First-principles data

Formula & Space group & Case & Method & Remark & γ_surf [J m-2] \\
\hline
(110)-oriented Mn₂AgAl₃ surface & P4/mmm, no. 123 & 7.8 Å thin film & r²SCAN & - & 1.49 \\
(001)-oriented Ba₂Pb surface & Pnma, no. 62 & 21.2 Å thin film & r2SCAN+rVV10 & - & 0.84 \\
(001)-oriented Rb₃Cd₂Cl₇ surface & I4/mmm, no. 139 & 13.1 Å thin film & GGA-PBEsol & - & 0.10 \\
Mg4ZnSe5 & R3m & (11-20) surface, 4.1 Å film & PET-OMat-S (machine-learned potential) & - & 0.34 \\
(010)-oriented double perovskite Ca₂NiWO₆ surface & - & 11.0 Å thin film & HSE & - & 1.33 \\
(110)-oriented Rb₂PtH₆ surface & Fm3̄m, no. 225 & 11.9 Å thin film & PET-MAD-S 1.6 (machine-learned potential) & - & 0.22 \\
Pd3Te2 & Cmcm & (100) surface, 3.9 Å film & HSE & doubtful: it includes the strain energy of another functional's geometry & 0.31 \\
(100)-oriented AuAg₅Zn₆ surface & C2/m, no. 12 & 13.5 Å thin film & r²SCAN & - & 0.94 \\
AgCuGeSe3 & Cc & (010) surface, 6.0 Å film & r2SCAN+D3(BJ) & doubtful: it includes the strain energy of another functional's geometry & 0.49 \\
(001)-oriented TiPt₂Zn₂ surface & C2/m, no. 12 & 13.3 Å thin film & r2SCAN+SOC & doubtful: it includes the strain energy of another functional's geometry & 1.38 \\
(112̄0)-oriented YPt₂Ga surface & P6₃/mmc, no. 194 & 10.8 Å thin film & SevenNet-l3i5 (machine-learned potential) & - & 1.07 \\
(112̄0)-oriented HgSnS surface & P3m1, no. 156 & 7.9 Å thin film & HSE & doubtful: it includes the strain energy of another functional's geometry & 0.03 \\
(112̄0)-oriented Hf₄GaSnN₂ surface & P6̄m2, no. 187 & 6.4 Å thin film & PET-OMAD-S (machine-learned potential) & - & 1.74 \\
(110)-oriented Co₄PtNi₄ surface & I4/mmm, no. 139 & 10.6 Å thin film & GGA-PBEsol & - & 2.99 \\
(112̄0)-oriented HfZrBiSb surface & P3̄m1, no. 164 & 4.1 Å thin film & HSE & doubtful: it includes the strain energy of another functional's geometry & 0.74 \\
(010)-oriented AgZnGaS₃ surface & Cm, no. 8 & 3.8 Å thin film & r2SCAN+D3(BJ) & doubtful: it includes the strain energy of another functional's geometry & 0.49 \\
(112̄0)-oriented Mg₂ScPd₂ surface & P3̄m1, no. 164 & 9.0 Å thin film & r2SCAN+SOC & doubtful: it includes the strain energy of another functional's geometry & 1.13 \\
(110)-oriented CaYS₂ surface & P4/mmm, no. 123 & 11.0 Å thin film & HSE12s & doubtful: it includes the strain energy of another functional's geometry & 0.59 \\
(110)-oriented Ba₂As surface & Fm3̄m, no. 225 & 16.4 Å thin film & r²SCAN & - & 0.49 \\
(110)-oriented Co₂Pd₂Ni surface & I4mm, no. 107 & 3.7 Å thin film & HSEsol & doubtful: it includes the strain energy of another functional's geometry & 1.71 \\
(100)-oriented CaPtAl surface & P4/nmm, no. 129 & 6.3 Å thin film & AM05 & doubtful: it includes the strain energy of another functional's geometry & 1.21 \\
La2NiSn4 & Amm2 & (110) surface, 8.0 Å film & HSE & doubtful: it includes the strain energy of another functional's geometry & 1.02 \\
(110)-oriented YPdNiIn surface & F4̄3m, no. 216 & 4.6 Å thin film & r²SCAN & - & 1.01 \\
YCo4Sn2Ge4 & I-42m & (001) surface, 8.3 Å film & OFR2 & doubtful: it includes the strain energy of another functional's geometry & 1.35 \\